Calculated properties

With a collision-limit estimate on ωB97M(2)//PBE0-D3(BJ), we obtain for the gas-phase reaction SeH(NEt2) → SeH + NEt2 (remark: not checked against measurements) a log10 of an upper bound on the high-pressure rate constant in s⁻¹ at 200 °C of -4.5, a log10 of an upper bound on the high-pressure rate constant in s⁻¹ at 300 °C of -0.6 and a log10 of an upper bound on the high-pressure rate constant in s⁻¹ at 400 °C of 2.1.

Calculations on a 3-layer stack of GaSe in AbbA BccB CbbC stacking (stacking written from the bottom layer up, anion sites capitalized) with DFT-LDA (remark: not checked against measurements; the LDA lacks long-range dispersion) yield an interlayer binding energy per interface of 8.86 meV Å⁻².

Calculations on the gas-phase dissociative electron attachment e⁻ + NEtMe → C2H5⁻ + NMe (parent molecule: ethylmethylaminyl radical) with CCSD(T)//ωB97X-D3(BJ) (remark: not checked against measurements) yield a thermochemical threshold at 0 K of 3.30 eV.

Calculations on a Zn atom (bonded to 4 O; 3.34 Å from the defect) at an O vacancy holding two H (charge 0; as two H on metals; the missing O was bonded to 3 In and 1 Zn; nearest metals Zn at 1.9 Å, In at 2.2 Å, In at 2.2 Å, In at 2.3 Å and Ga at 3.1 Å) in amorphous InGaZnO4 cooled from the melt at 3 K/ps with r²SCAN (remark: not checked against measurements; a learned potential made the glass; with the core hole its sign may differ) yield a Zn 1s binding energy shift in the initial-state approximation, relative to the Zn mean in the pristine film of 0.18 eV and an initial-state Zn 1s core-level binding energy shift relative to the same atom in the defect-free structure of 0.00 eV.